Computed values

| Formula | Space group | Theory | Calculated electronic band gap [eV] |
|---|---|---|---|
| intermetallic NiPt2Cu3 | Pmmm | HSEsol | 0.0 |